{"formula": "BaTeF₆", "sg": "C2/m", "xc": "HSE06", "remark": "doubtful", "formation enthalpy [eV atom⁻¹]": -2.80}
{"formula": "Mg3Cu2Se5", "sg": "R-3m", "xc": "HSE06", "formation enthalpy [eV atom⁻¹]": -0.73}
{"formula": "LaAlB₂O₆", "sg": "R3̄", "xc": "TM", "formation enthalpy [eV atom⁻¹]": -2.97}
{"formula": "V₂IrRh₅", "sg": "I4/mmm", "xc": "r2SCAN", "formation enthalpy [eV atom⁻¹]": -0.44}
{"formula": "Ti₆InSb₂", "sg": "P6̄2m", "xc": "PBEsol", "formation enthalpy [eV atom⁻¹]": -0.34}
{"formula": "Al₃Bi₂SbO₆", "sg": "C2/m", "xc": "PBEsol", "formation enthalpy [eV atom⁻¹]": -1.96}
{"formula": "RbCsMgBr₄", "sg": "I4mm", "xc": "BLYP", "remark": "doubtful: it includes the strain energy of another functional's geometry", "formation enthalpy [eV atom⁻¹]": -1.76}
{"formula": "CdHgZn₂Te₄", "sg": "R3m", "xc": "PBEsol", "formation enthalpy [eV atom⁻¹]": -0.31}
{"formula": "BaLaAgS₃", "sg": "Cmcm", "xc": "r²SCAN+SOC", "formation enthalpy [eV atom⁻¹]": -1.96}
{"formula": "ordered SiSe₁.₅S₀.₅", "sg": "P2₁", "xc": "LDA", "formation enthalpy [eV atom⁻¹]": -0.47}
{"formula": "LaCu2Al3", "sg": "P6/mmm", "xc": "HSE06", "formation enthalpy [eV atom⁻¹]": -0.50}
{"formula": "YOsH₆", "sg": "R3̄m", "xc": "PBEsol", "formation enthalpy [eV atom⁻¹]": -0.21}
{"formula": "Ta₃MoSnP₃", "sg": "Amm2", "xc": "r2SCAN", "formation enthalpy [eV atom⁻¹]": -0.53}
{"formula": "BeHg₃Te₃S", "sg": "R3m", "xc": "SOGGA", "formation enthalpy [eV atom⁻¹]": -0.17}
{"formula": "Ga2AlP2As", "sg": "Cm", "xc": "PET-OMAD-S (machine-learned potential)", "formation enthalpy [eV atom⁻¹]": -0.42}
{"formula": "CaZrB₄", "sg": "P6/mmm", "xc": "revTPSS", "formation enthalpy [eV atom⁻¹]": -0.63}
{"formula": "Zr3B4", "sg": "Immm", "xc": "HSE06", "formation enthalpy [eV atom⁻¹]": -0.91}
{"formula": "CaSc₂Se₄", "sg": "I422", "xc": "PET-OMAD-S (machine-learned potential)", "formation enthalpy [eV atom⁻¹]": -1.53}
{"formula": "Ag₂CdI₄", "sg": "I4̄2m", "xc": "PET-OMat-S (machine-learned potential)", "formation enthalpy [eV atom⁻¹]": -0.54}
{"formula": "Rh3PdPt2O6", "sg": "C2/m", "xc": "PBEsol", "formation enthalpy [eV atom⁻¹]": -0.58}
{"formula": "ordered Hg₀.₅Zn₀.₅S", "sg": "Cm", "xc": "HSE06", "formation enthalpy [eV atom⁻¹]": -0.60}
{"formula": "CaCuGa₂Si", "sg": "Imm2", "xc": "rSCAN", "remark": "doubtful: it includes the strain energy of another functional's geometry", "formation enthalpy [eV atom⁻¹]": -0.40}
{"formula": "LuSbO₄", "sg": "C2/c", "xc": "PBEsol", "formation enthalpy [eV atom⁻¹]": -2.39}
{"formula": "SrLi₂SiTe₄", "sg": "I222", "xc": "LDA", "remark": "doubtful: it includes the strain energy of another functional's geometry", "formation enthalpy [eV atom⁻¹]": -0.83}